RuBi4Br2 (I4/m, No. 87), (110)-plane biaxial strain: +3% / TASK (remark: doubtful: the cells may differ in a second way, such as a distortion that only some of them made, so their differences needn't come from the stated change) / calculated smallest direct gap 1.207 eV
Cu4FeSi2S7 (C2) / MACE-MPA-0 (machine-learned potential) (remark: not the ground state) / formation energy -0.43 eV per atom
Ru4PtNi (Pm, No. 6) / SG4 / density of states within about 0.4 eV of the Fermi level 1.180 states/eV per atom
CoPt2Al2 (Imm2, No. 44), constrained to the CoAg2Al2 lattice / r2SCAN / mean distance to the nearest neighbour 2.536 Å / mean distance from the Pt site to its first shell of neighbours 2.886 Å